Calculated properties

Compound & Space group & System & Theory & Calculated min. direct gap [eV] \\
\hline
CZTS (Cu$_{2}$ZnSnS$_{4}$) & No. 82 & ε_[001] = -3%, uniaxial & r²SCAN & 0.447 \\